We ran r2SCAN on HfSnSi2O8 [#6] (+2% biaxial strain in the (001) plane) and found that its effective mass of electrons is 0.45 m_e.